We ran PBEsol ΔSCF on r2SCAN+rVV10 geometries on a surface Zr atom (bonded to 6 O, and to O of the adsorbate; 1.3 Å below the adsorbate-free surface's top heavy atom) beside intact adsorbed H2O2 on hydroxylated monoclinic ZrO2(-111) surface (4.5 bridging OH/nm²) (adsorption density 0.75 nm⁻²) (remark: its lab check passed, but had no case like this; at best metastable, as a reacted form is lower; a bond of the surface opens; less sure for a transition metal in a compound) and found that its core-level Zr 3d5/2 binding-energy shift (relative to the substrate's own line) is 0.29 eV.